clean W(110) vs. a-Si3N4 bearing 4.3 NH2/nm² and 4.3 NH/nm², initial uptake of MoCl5 after the inhibitor benzenethiol (100 Pa; a full layer wherever it stays), precursor at 10 Pa
functional: transition-state theory on r2SCAN+rVV10 (no better than guessing on published processes)
remark: this method missed its lab check on sticking probabilities; first steps on ideal surfaces, not a film's selectivity; one patch of a glass that a learned potential made; the limits are for a further step that takes 1 s or no time; the slab has a lower form; this approach missed its lab check on selectivity; uptake on Si3N4 may be too high; uptake on W(110) is rough
lower bound on log10(r_uptake on W(110) / r_uptake on Si3N4) at 400 °C: -1.6
lower bound on log10(r_uptake on W(110) / r_uptake on Si3N4) at 550 °C: 6.6
upper bound on log10 of the uptake-rate ratio, W(110) to Si3N4, at 400 °C: 0.1
upper bound on log10 of the uptake-rate ratio, W(110) to Si3N4, at 550 °C: 19.2